DFT results

Within r2SCAN meta-GGA, Ce₃PdPt₂Sn₃ intermetallic in P6̄2m is found to have an electric field gradient Vzz at Pd of 1.16 ×10²¹ V/m², a Pd NQCC (absolute value) of 18.5 MHz, a highest-frequency Pd NQR line of 5.54 MHz, an electric field gradient Vzz at Pt of 38.2 ×10²¹ V/m² and an asymmetry parameter of the electric field gradient at Pt of 0.00. Within r2SCAN meta-GGA, IrAsS in Pca2₁ is found to have an electric field gradient Vzz at Ir of -5.34 ×10²¹ V/m², an asymmetry parameter of the electric field gradient at Ir of 0.16, an Ir NQCC (absolute value) of 105 MHz and a highest-frequency Ir NQR line of 52.9 MHz. Pd₂Au intermetallic in I4/mmm was studied in r2SCAN meta-GGA, where its electric field gradient Vzz at Au equals 0.86 ×10²¹ V/m² and its asymmetry parameter of the electric field gradient at Au equals 0.00. Within r2SCAN meta-GGA, BaAu₂In intermetallic in Pnma is found to have an electric field gradient Vzz at Au of 28.4 ×10²¹ V/m² and an asymmetry parameter of the electric field gradient at Au of 0.97. Hg₃SnO₂F₆ in P3̄m1 was studied in r2SCAN+rVV10, where its electric field gradient Vzz at Hg equals -49.8 ×10²¹ V/m², its asymmetry parameter of the electric field gradient at Hg equals 0.10, its Hg NQCC (absolute value) equals 466 MHz and its highest-frequency Hg NQR line equals 233 MHz. Within r2SCAN meta-GGA, SrAu₂(SO₄)₄ in Fddd is found to have an electric field gradient Vzz at Au of 7.55 ×10²¹ V/m² and an asymmetry parameter of the electric field gradient at Au of 0.45. Within r2SCAN meta-GGA, Pu₂Ir₃Al intermetallic in R3̄m is found to have an electric field gradient Vzz at Ir of 29.2 ×10²¹ V/m², an asymmetry parameter of the electric field gradient at Ir of 0.76, an Ir NQCC (absolute value) of 576 MHz and a highest-frequency Ir NQR line of 314 MHz. Within r2SCAN meta-GGA, BaCuAuP in P4/nmm is found to have an electric field gradient Vzz at Au of 42.3 ×10²¹ V/m², an asymmetry parameter of the electric field gradient at Au of 0.00, an Au NQCC (absolute value) of 560 MHz and a highest-frequency Au NQR line of 280 MHz.